DFT results

We ran HSE06 on the tungsten-silicon pair (WHf–SiHf) in m-hafnium oxide (charge 0, spin 1, about C1 symmetry, nucleus: O with 1 Si at 1.70 Å, 1 W at 2.36 Å and 2 Hf at 2.42 to 2.77 Å, 2.36 Å from the atom with the most spin) and found that its isotropic hyperfine interaction with the oxygen-17 nucleus is -12.3 MHz, its axial component of the ¹⁷O hyperfine tensor, (A∥ − A_iso)/2 is -1.65 MHz, its ¹⁷O quadrupole coupling constant is -5.68 MHz, its quadrupolar asymmetry parameter ηQ is 0.39, its spin density integrated over the atom's Voronoi cell is 0.042 electrons and its site-projected net spin of s character (PAW sphere) is 0.003 electrons.